DFT results

Compound & Symmetry & Theory & Remark & Result \\
\hline
Ba$_{4}$FeCoO$_{6}$ & C2/m, #12 & r2SCAN meta-GGA & - & average distance from Fe to its 4 nearest neighbors 1.982 Å; average distance from Co to its 4 nearest neighbors 1.950 Å \\
Rb$_{2}$Fe$_{3}$IrAs$_{4}$ & C222, #21 & r2SCAN meta-GGA & doubtful & average distance from Fe to its 4 nearest neighbors 2.411 Å \\